First-principles data

Within HSE06 on r²SCAN geometries, a Ga atom (neighbours O at 1.81, 1.83 and 1.94 Å; H at 1.58 Å; nearest metal Zn at 3.06 Å; 1.58 Å from the defect) at an O vacancy holding one H (charge -1; as H on metal; the missing O was bonded to 1 In, 1 Ga and 1 Zn; nearest metals Zn at 1.6 Å, Ga at 2.0 Å, In at 2.5 Å, Ga at 3.2 Å and Zn at 3.7 Å) in low-density a-InGaZnO4 model with ρ = 4.75 g·cm⁻³ (remark: such values missed their lab check; a learned potential made the glass; metals trap two of the electrons, and in HSE06 such forms are almost never as stable as charge +1) is found to have a gallium-71 quadrupolar coupling C_Q of 23.5 MHz and an electric-field-gradient (EFG) asymmetry η of 0.54.

Within B3LYP-D4/C-PCM, the second transition state in the aqueous cleavage of the Ge-O bond of GeCl3-OGeH3 (a cluster model of GeO2) by HF2⁻ (3 further explicit waters, etchant at 1 mol/L, associative path; at this point: Ge-O forms and H transfer) is found to have a d(Ge–O) for the bond to the leaving group of 1.800 Å, an imag. freq. (abs. value) of 76 1/cm, a Ge-O distance (forming bond) of 2.989 Å and a forming bond–leaving group bond angle of 74 °.

a pair of neutral Ne and Tl atoms in vacuum (lowest-energy electronic state found) was studied in scalar-relativistic r²SCAN, where its gap from the lowest to the next electron configuration found with the atoms 0.3 Å apart equals 0.26 eV, its gap from the lowest to the next electron configuration found with the atoms 0.35 Å apart equals 0.49 eV, its gap from the lowest to the next electron configuration found with the atoms 0.6 Å apart equals 0.95 eV, its gap from the lowest to the next electron configuration found with the atoms 0.7 Å apart equals 0.57 eV, its gap from the lowest to the next electron configuration found with the atoms 0.8 Å apart equals 0.37 eV and its gap from the lowest to the next electron configuration found with the atoms 0.9 Å apart equals 0.16 eV.

Li_i in amorphous Al2O3 (+1 charge state, Fermi level at the middle of the gap, averaged over supercells using the most stable site in each) was studied in DD-PBE0 on r²SCAN geometries (remark: not checked against measurements; a learned potential made the glass), where its insertion energy relative to an isolated Li atom equals -4.15 eV.

The etch step (*O)3SiCl + H2O(g) → (*O)3Si(OH) + HCl(g) (H2O replacing Cl) on α-cristobalite SiO2(101) with 4.9 Cl per nm² (1.63 nm² cell) was studied in r²SCAN+rVV10, where its equilibrium length of the newly formed Si-O bond in the optimized product structure equals 1.61 Å.

gaseous IrO2 (name: iridium dioxide) was studied in binary-encounter-Bethe (BEB) theory on Hartree-Fock orbitals with an ωB97M-V threshold (remark: not checked against measurements; its ionization threshold is unsure; Hartree-Fock's electronic state may differ from DFT's), where its electron-impact TICS at 100 eV equals 6.99 Å², its electron-impact TICS at 200 eV equals 6.04 Å², its electron-impact TICS at 500 eV equals 3.82 Å² and its electron-impact TICS at 1000 eV equals 2.38 Å².

wurtzite-structure AlN with 16.7% of its cation sites occupied by Cr (zero external stress, random alloy modelled by one Al40Cr8N48 SQS, no domain walls) was studied in HSE (remark: not checked against measurements), where its elastic stiffness coefficient c11 (Voigt notation) equals 303 GPa, its elastic stiffness coefficient c12 (Voigt notation) equals 215 GPa, its elastic stiffness coefficient c13 (Voigt notation) equals 133 GPa, its elastic stiffness coefficient c33 (Voigt notation) equals 276 GPa and its elastic stiffness coefficient c44 (Voigt notation) equals 112 GPa.

Within r²SCAN, Si on Al's site in Al (space group Fm-3m) is found to have a ΔV_rel, 216-site supercell of -2.4 Å3 and a nearest defect atom–Al distance of 2.81 Å.

Within PBE0-D3(BJ)//ωB97X-D3(BJ), the gas-phase dissociative electron attachment e⁻ + SO2Br → SO2 + Br⁻ (remark: not checked against measurements) is found to have a thermochemical onset at 0 K of -2.94 eV.

Co on Hf's site in monoclinic HfO2 (space group P21/c) was studied in DD-RSH-CAM (remark: this method missed its lab check on levels), where its E_ZPL (electron capture, initial charge -1) equals 3.98 eV, its dFC (electron capture, initial charge state -1) equals 1.23 eV, its ⟨ħω⟩ (e⁻ capture, initial q = -1) equals 74 meV, its Huang–Rhys factor S (lower bound, electron capture, q = -1) equals 16.6, its classical energy barrier to non-radiative electron capture by the defect in charge state -1 equals 1.54 eV and its PL band maximum ħω_max for radiative capture of a CBM electron in charge state -1 equals 2.75 eV.

MoBe12 (space group I4/mmm, No. 139) (r²SCAN geometry) was studied in LAK + Boltzmann transport with a constant relaxation time (remark: the same calculation in r2SCAN missed its lab check on Hall coefficients for a constant mean free path; the mean Hall coefficient's sign depends on the scattering that is assumed), where its normal Hall coefficient at 295 K (low field along a, negative for n-type conduction) equals 3.61 ×10⁻¹⁰ m³/C, its weak-field ordinary Hall constant at 295 K for a c-axis field (positive if hole-like) equals 10.9 ×10⁻¹⁰ m³/C and its ordinary ⟨RH⟩ (295 K, B → 0, orientation average) equals 6.06 ×10⁻¹⁰ m³/C.

ZrRuP (space group Pnma) (r2SCAN structure, axes b < a < c) was studied in r²SCAN, where its Fermi velocity averaged over the Fermi surface equals 3.07 ×10⁵ m/s.